{"formula": "cubic Ag1 Ca1 Ga1 Mg1", "sg": "F-43m, No. 216", "xc": "vdW-DF3-opt2", "density of states within about 0.2 eV of the Fermi level [states/eV per atom]": 0.486, "mean Fermi velocity [10⁵ m/s]": 7.383}
{"formula": "rhombohedral Ba1 Cu2 Ni1", "sg": "R3m, No. 160", "xc": "HSE06", "remark": "doubtful: it includes the strain energy of another functional's geometry", "formation energy [eV per atom]": 0.01}
{"formula": "Ca2MgNi4Sb3", "sg": "P-4m2", "case": "neutral Mg interstitial, 30-atom cell", "xc": "PBEsol", "density of states within about 0.4 eV of the Fermi level [states/eV per atom]": 0.461}
{"formula": "tetragonal Ag1 Cd2 Li2", "sg": "P4/m, No. 83", "xc": "PBEsol", "density of states within about 0.4 eV of the Fermi level [states/eV per atom]": 0.310}
{"formula": "tetragonal Ge1 Rb2 Se4 Zn1", "sg": "I-42m, No. 121", "case": "substitutional lithium impurity at the zinc site, 1 in every 4 substituted", "xc": "WC", "remark": "doubtful: it includes the strain energy of another functional's geometry", "substitution energy [eV]": 0.03}
{"formula": "monoclinic Cr5 W1", "sg": "C2/m, No. 12", "case": "(110) facet, 11.0 Å thick", "xc": "vdW-DF-cx", "remark": "doubtful: it includes the strain energy of another functional's geometry", "surface energy [J/m²]": 3.89}
{"formula": "Li2BaSiSSe3", "sg": "Cm", "case": "Te substituting for S, 1 in 8", "xc": "GW (G0W0 from r²SCAN)", "theoretical widest gap near the Fermi level [eV]": 3.370, "theoretical gap between filled and empty levels [eV]": 3.370}
{"formula": "orthorhombic Co5 Fe1 Mn6", "sg": "Immm, No. 71", "xc": "PBEsol", "volume [Å³ per atom]": 11.0}